{"compound": "amorphous SiOCN with 11% H (modelled as Si40O40N18C10H14)", "system": "one CH4 molecule, at one cell's lowest site, centred 2.79 Å from the nearest atom of the undisturbed glass, closest contact H to H 2.25 Å, at rest", "method": "r2SCAN+rVV10", "remark": "the glass is a bond-switching model", "ω_harm of the guest (7th highest mode, fixed host) [cm⁻¹]": 1330, "ω_harm of the guest (8th highest mode, fixed host) [cm⁻¹]": 1310, "ω_harm of the guest (9th highest mode, fixed host) [cm⁻¹]": 1290, "ω_harm of the guest (10th highest mode, fixed host) [cm⁻¹]": 220, "ω_harm of the guest (11th highest mode, fixed host) [cm⁻¹]": 180, "ω_harm of the guest (12th highest mode, fixed host) [cm⁻¹]": 140}